DFT results

At the r²SCAN level, Ni2AuSi4 [R-3m] shows a minimum nickel–silicon bond distance d_min of 2.28 Å and a minimum nickel–gold bond distance d_min of 2.53 Å. According to r2SCAN+rVV10, Sr8As5Cl [I-4, tetragonal] has a minimum strontium–arsenic bond distance d_min of 3.05 Å and a minimum strontium–chlorine bond distance d_min of 3.18 Å. According to r²SCAN, AgCrHfS4 [P2] has a minimum chromium–sulfur bond distance d_min of 2.43 Å, a minimum hafnium–sulfur bond distance d_min of 2.49 Å and a minimum silver–sulfur bond distance d_min of 2.57 Å. According to r²SCAN, half-Heusler LiInSn [F-43m] has a minimum indium–tin bond distance d_min of 2.91 Å and a minimum lithium–indium bond distance d_min of 2.91 Å. According to r²SCAN, AgPd3Ti8 [P4/mmm, tetragonal] has a minimum titanium–palladium bond distance d_min of 2.73 Å, a NN Ti–Ti separation of 2.78 Å and a minimum titanium–silver bond distance d_min of 2.88 Å. At the r2SCAN+rVV10 level, C12H19NNiSi [P-1, triclinic] shows a minimum hydrogen–carbon bond distance d_min of 1.08 Å, a minimum nitrogen–carbon bond distance d_min of 1.18 Å, a NN C–C separation of 1.41 Å, a minimum nickel–carbon bond distance d_min of 1.72 Å and a minimum silicon–carbon bond distance d_min of 1.87 Å. At the r²SCAN level, In3Sc10Sb3 [P-62m, hexagonal] shows a minimum scandium–indium bond distance d_min of 2.89 Å and a minimum scandium–antimony bond distance d_min of 2.89 Å. At the r2SCAN+rVV10 level, Ba8As2P3 [Cmmm, orthorhombic] shows a minimum barium–phosphorus bond distance d_min of 3.18 Å and a minimum barium–arsenic bond distance d_min of 3.26 Å. At the r2SCAN+rVV10 level, Cs2B12Br12 [R-3, rhombohedral] shows a NN B–B separation of 1.78 Å, a minimum boron–bromine bond distance d_min of 1.95 Å and a minimum cesium–bromine bond distance d_min of 3.55 Å. According to r2SCAN+U, Fe2TiO5 [Cmcm] has a minimum titanium–oxygen bond distance d_min of 1.85 Å and a minimum iron–oxygen bond distance d_min of 1.93 Å. At the r²SCAN level, Sc6Ga2Sn [Immm] shows a NN Ga–Ga separation of 2.46 Å, a minimum scandium–gallium bond distance d_min of 2.69 Å and a minimum scandium–tin bond distance d_min of 3.03 Å. According to r2SCAN+rVV10, Bi2AuPtSr [P2_1/m, monoclinic] has a minimum platinum–bismuth bond distance d_min of 2.69 Å, a minimum gold–bismuth bond distance d_min of 2.88 Å and a minimum strontium–gold bond distance d_min of 3.28 Å.